Calculated properties

With DFT (r2SCAN), we obtain for an O atom (bonded to 3 In; 2.88 Å from the defect) at an O vacancy (charge 0; the missing O was bonded to 3 In; nearest metals In at 1.7 Å, In at 2.0 Å, In at 2.1 Å, In at 3.7 Å and In at 3.7 Å) in amorphous indium-gallium oxide (3:1 In:Ga) (remark: not checked against measurements; a learned potential made the glass; the structure isn't a minimum in HSE06; it may ionize in a larger cell; with the core hole its sign may differ) an initial-state contribution to the O 1s binding energy shift from the average over O atoms in the defect-free film of 0.00 eV and an initial-state ΔBE(O 1s) vs. the same atom without the defect of 0.17 eV.
Calculations on Si(OEt)4 adsorbed on bare RuAl(110) (non-dissociative adsorption, θ = 1.00 nm⁻²) with rev-vdW-DF2 (remark: the same calculation in r2SCAN+rVV10 missed its lab check; at best metastable, as a reacted form is lower in r2SCAN+rVV10) yield a binding energy to the surface (negative if bound) of -1.90 eV.